Calculated properties

Compound	Symmetry	Functional	Result
palladium thorium telluride (PdThTe2)	P3m1, #156	r2SCAN+rVV10	number of electrons in occupied 4d states per Pd atom 9.2; centre of gravity of the occupied Pd 4d states with respect to the top of the valence band -3.17 eV; number of electrons in occupied 6d states per Th atom 2.5; number of electrons in occupied 5f states per Th atom 0.6; centre of gravity of the occupied Th 5f states with respect to the top of the valence band -2.18 eV; number of electrons in occupied 5s states per Te atom 1.7
strontium lanthanum yttrium telluride (SrLa3Y2Te6)	C2/m, #12	r2SCAN+rVV10	number of electrons in occupied 5d states per La atom 2.3; number of electrons in occupied 4f states per La atom 0.2; normalized first moment of the occupied La 4f projected density of states about E_F -2.04 eV; number of electrons in occupied 4d states per Y atom 2.2; number of electrons in occupied 5s states per Te atom 1.6; normalized first moment of the occupied Te 5s projected density of states about E_F -12.46 eV
Ba2CuZnMn2F14	C2/c, #15	r2SCAN+U	number of electrons in occupied 3d states per Mn atom 4.8; centre of gravity of the occupied Mn 3d states with respect to the top of the valence band -3.71 eV; number of electrons in occupied 2p states per F atom 5.7; centre of gravity of the occupied F 2p states with respect to the top of the valence band -3.69 eV
sodium lead hafnium oxide (Na2PbHf3O8)	R3m, #160	DFT (r2SCAN)	number of electrons in occupied 2p states per O atom 5.0; centre of gravity of the occupied O 2p states with respect to the top of the valence band -2.74 eV
Sr-Al compound Sr2Al7	P-3m1, #164	DFT (r2SCAN)	number of electrons in occupied 3p states per Al atom 2.3; normalized first moment of the occupied Al 3p projected density of states about E_F -3.02 eV
lead mercury gallium iodide (PbHgGa2I8)	C2/m, #12	r2SCAN+rVV10	number of electrons in occupied 6s states per Pb atom 2.0; centre of gravity of the occupied Pb 6s states with respect to the top of the valence band -7.62 eV; number of electrons in occupied 6p states per Pb atom 1.5; number of electrons in occupied 5d states per Hg atom 10; centre of gravity of the occupied Hg 5d states with respect to the top of the valence band -4.08 eV; number of electrons in occupied 4s states per Ga atom 1.1
Pd2SbTe2	P63/mmc	r2SCAN+rVV10	number of electrons in occupied 5s states per Te atom 1.9; normalized first moment of the occupied Te 5s projected density of states about E_F -11.51 eV; number of electrons in occupied 5p states per Te atom 4.1; normalized first moment of the occupied Te 5p projected density of states about E_F -3.25 eV
Y2MgGeC	P4/mmm, #123	DFT (r2SCAN)	number of electrons in occupied 4d states per Y atom 2.0; number of electrons in occupied 4s states per Ge atom 1.5; normalized first moment of the occupied Ge 4s projected density of states about E_F -8.16 eV; number of electrons in occupied 4p states per Ge atom 3.4; normalized first moment of the occupied Ge 4p projected density of states about E_F -1.93 eV; number of electrons in occupied 2p states per C atom 3.7
copper vanadium sulfide (CuV4S8)	F-43m, #216	DFT (r2SCAN)	number of electrons in occupied 3d states per Cu atom 9.5; normalized first moment of the occupied Cu 3d projected density of states about E_F -2.29 eV; number of electrons in occupied 3d states per V atom 3.7; normalized first moment of the occupied V 3d projected density of states about E_F -2.45 eV; number of electrons in occupied 3p states per S atom 4.6; normalized first moment of the occupied S 3p projected density of states about E_F -3.36 eV
Ba2FeO3Br	P4/nmm, #129	r2SCAN+U+rVV10	number of electrons in occupied 4p states per Br atom 5.7; centre of gravity of the occupied Br 4p states with respect to the top of the valence band -1.80 eV
K2CdBe2S4	C2/m	DFT (r2SCAN)	number of electrons in occupied 3p states per K atom 6.0; centre of gravity of the occupied K 3p states with respect to the top of the valence band -14.00 eV; number of electrons in occupied 4d states per Cd atom 10; centre of gravity of the occupied Cd 4d states with respect to the top of the valence band -8.08 eV; number of electrons in occupied 3p states per S atom 4.9; centre of gravity of the occupied S 3p states with respect to the top of the valence band -2.63 eV
Hf6Co5Ru	Immm	DFT (r2SCAN)	number of electrons in occupied 5d states per Hf atom 3.1; normalized first moment of the occupied Hf 5d projected density of states about E_F -2.64 eV; number of electrons in occupied 3d states per Co atom 7.8; normalized first moment of the occupied Co 3d projected density of states about E_F -2.45 eV; number of electrons in occupied 4d states per Ru atom 7.4; normalized first moment of the occupied Ru 4d projected density of states about E_F -2.85 eV
barium magnesium silicide (BaMgSi)	P4/nmm, #129	DFT (r2SCAN)	number of electrons in occupied 5p states per Ba atom 6.0; normalized first moment of the occupied Ba 5p projected density of states about E_F -14.07 eV; number of electrons in occupied 3p states per Si atom 4.4; normalized first moment of the occupied Si 3p projected density of states about E_F -1.70 eV
barium magnesium tin oxide (Ba4MgSn3O12)	Im-3m, #229	DFT (r2SCAN)	number of electrons in occupied 2p states per O atom 5.2; normalized first moment of the occupied O 2p projected density of states about E_F -1.62 eV
radium platinum hydride (Ra2PtH6)	Cmce, #64	DFT (r2SCAN)	number of electrons in occupied 5d states per Pt atom 9.1; centre of gravity of the occupied Pt 5d states with respect to the top of the valence band -2.01 eV; number of electrons in occupied 1s states per H atom 1.5; centre of gravity of the occupied H 1s states with respect to the top of the valence band -2.28 eV
Ag-Zn-Ga compound AgZn3Ga3	P63/m, #176	DFT (r2SCAN)	number of electrons in occupied 4d states per Ag atom 9.8; normalized first moment of the occupied Ag 4d projected density of states about E_F -5.84 eV; number of electrons in occupied 3d states per Zn atom 10; normalized first moment of the occupied Zn 3d projected density of states about E_F -7.97 eV; number of electrons in occupied 4s states per Ga atom 1.3; normalized first moment of the occupied Ga 4s projected density of states about E_F -5.70 eV
TlMn3(CO3)4	R32, #155	r2SCAN+U	number of electrons in occupied 6s states per Tl atom 1.5; normalized first moment of the occupied Tl 6s projected density of states about E_F -3.35 eV; number of electrons in occupied 6p states per Tl atom 0.6; normalized first moment of the occupied Tl 6p projected density of states about E_F -5.31 eV; number of electrons in occupied 3d states per Mn atom 5.1; normalized first moment of the occupied Mn 3d projected density of states about E_F -2.45 eV
C6H10N20O6	P-1	r2SCAN+rVV10	number of electrons in occupied 2p states per C atom 2.0; centre of gravity of the occupied C 2p states with respect to the top of the valence band -6.46 eV; number of electrons in occupied 1s states per H atom 0.5; centre of gravity of the occupied H 1s states with respect to the top of the valence band -8.05 eV; number of electrons in occupied 2p states per O atom 4.4; centre of gravity of the occupied O 2p states with respect to the top of the valence band -3.93 eV
Pd2GeSb	P21/c, #14	DFT (r2SCAN)	number of electrons in occupied 5s states per Sb atom 1.7; normalized first moment of the occupied Sb 5s projected density of states about E_F -9.67 eV; number of electrons in occupied 5p states per Sb atom 3.2; normalized first moment of the occupied Sb 5p projected density of states about E_F -3.82 eV
Mg-Pd-In compound Mg3Pd3In2	Immm, #71	DFT (r2SCAN)	number of electrons in occupied 4d states per Pd atom 9.6; normalized first moment of the occupied Pd 4d projected density of states about E_F -3.38 eV; number of electrons in occupied 5s states per In atom 1.2; normalized first moment of the occupied In 5s projected density of states about E_F -5.55 eV; number of electrons in occupied 5p states per In atom 2.2; normalized first moment of the occupied In 5p projected density of states about E_F -3.36 eV
CsBe2InF8	C2/m	DFT (r2SCAN)	number of electrons in occupied 2p states per F atom 5.6; centre of gravity of the occupied F 2p states with respect to the top of the valence band -1.85 eV
C22H26CuF6N6O2Si	P-1	r2SCAN+rVV10	number of electrons in occupied 2p states per N atom 3.6; centre of gravity of the occupied N 2p states with respect to the top of the valence band -5.41 eV; number of electrons in occupied 1s states per H atom 0.6; centre of gravity of the occupied H 1s states with respect to the top of the valence band -6.12 eV; number of electrons in occupied 3d states per Cu atom 9.3; centre of gravity of the occupied Cu 3d states with respect to the top of the valence band -2.15 eV
LuNpPO	Pmc21, #26	DFT (r2SCAN)	number of electrons in occupied 5d states per Lu atom 1.7; normalized first moment of the occupied Lu 5d projected density of states about E_F -3.60 eV; number of electrons in occupied 4f states per Lu atom 14; normalized first moment of the occupied Lu 4f projected density of states about E_F -5.35 eV; number of electrons in occupied 6d states per Np atom 1.9; normalized first moment of the occupied Np 6d projected density of states about E_F -3.70 eV
SrZn2MnF8	I-4	r2SCAN+U	number of electrons in occupied 3d states per Zn atom 9.9; centre of gravity of the occupied Zn 3d states with respect to the top of the valence band -3.81 eV; number of electrons in occupied 3d states per Mn atom 5.1; centre of gravity of the occupied Mn 3d states with respect to the top of the valence band -1.05 eV; number of electrons in occupied 2p states per F atom 5.8; centre of gravity of the occupied F 2p states with respect to the top of the valence band -3.17 eV
Lu-Ni-Sn compound LuNi5Sn	Pnma, #62	DFT (r2SCAN)	number of electrons in occupied 5d states per Lu atom 2.4; normalized first moment of the occupied Lu 5d projected density of states about E_F -3.08 eV; number of electrons in occupied 4f states per Lu atom 14; normalized first moment of the occupied Lu 4f projected density of states about E_F -4.69 eV; number of electrons in occupied 3d states per Ni atom 8.9; normalized first moment of the occupied Ni 3d projected density of states about E_F -1.99 eV
strontium vanadium oxide (SrV4O10)	Cm, #8	r2SCAN+U	number of electrons in occupied 3d states per V atom 2.9; centre of gravity of the occupied V 3d states with respect to the top of the valence band -4.63 eV; number of electrons in occupied 2p states per O atom 4.8; centre of gravity of the occupied O 2p states with respect to the top of the valence band -4.26 eV
In-Ga-Sn compound InGaSn	I4mm, #107	DFT (r2SCAN)	number of electrons in occupied 4p states per Ga atom 1.8; normalized first moment of the occupied Ga 4p projected density of states about E_F -4.02 eV; number of electrons in occupied 5s states per Sn atom 1.6; normalized first moment of the occupied Sn 5s projected density of states about E_F -6.47 eV; number of electrons in occupied 5p states per Sn atom 2.2; normalized first moment of the occupied Sn 5p projected density of states about E_F -3.33 eV
Ca6InN5	P63/mcm	DFT (r2SCAN)	number of electrons in occupied 5s states per In atom 1.0; centre of gravity of the occupied In 5s states with respect to the top of the valence band -6.35 eV; number of electrons in occupied 5p states per In atom 1.7; centre of gravity of the occupied In 5p states with respect to the top of the valence band -4.19 eV; number of electrons in occupied 2p states per N atom 4.7; centre of gravity of the occupied N 2p states with respect to the top of the valence band -0.89 eV
Cr-Pd-Ga compound CrPd14Ga	P4/mmm, #123	DFT (r2SCAN)	number of electrons in occupied 3d states per Cr atom 4.8; normalized first moment of the occupied Cr 3d projected density of states about E_F -1.88 eV; number of electrons in occupied 4d states per Pd atom 9.3; normalized first moment of the occupied Pd 4d projected density of states about E_F -2.62 eV; number of electrons in occupied 4s states per Ga atom 1.1; normalized first moment of the occupied Ga 4s projected density of states about E_F -7.06 eV
Ta2Nb3In	P4/mmm	DFT (r2SCAN)	number of electrons in occupied 5d states per Ta atom 4.0; normalized first moment of the occupied Ta 5d projected density of states about E_F -1.68 eV; number of electrons in occupied 4d states per Nb atom 4.3; normalized first moment of the occupied Nb 4d projected density of states about E_F -1.81 eV; number of electrons in occupied 5s states per In atom 1.0; normalized first moment of the occupied In 5s projected density of states about E_F -6.34 eV
calcium bismuth osmium oxide (CaBiOsO6)	P-31c, #163	DFT (r2SCAN)	number of electrons in occupied 6s states per Bi atom 1.6; normalized first moment of the occupied Bi 6s projected density of states about E_F -8.97 eV; number of electrons in occupied 6p states per Bi atom 1.2; normalized first moment of the occupied Bi 6p projected density of states about E_F -5.09 eV; number of electrons in occupied 5d states per Os atom 5.0; normalized first moment of the occupied Os 5d projected density of states about E_F -5.66 eV
lutetium tetraboride (LuB4)	P4/mbm, #127	DFT (r2SCAN)	number of electrons in occupied 5d states per Lu atom 1.9; normalized first moment of the occupied Lu 5d projected density of states about E_F -4.49 eV; number of electrons in occupied 4f states per Lu atom 14; normalized first moment of the occupied Lu 4f projected density of states about E_F -5.37 eV; number of electrons in occupied 2p states per B atom 2.5; normalized first moment of the occupied B 2p projected density of states about E_F -5.67 eV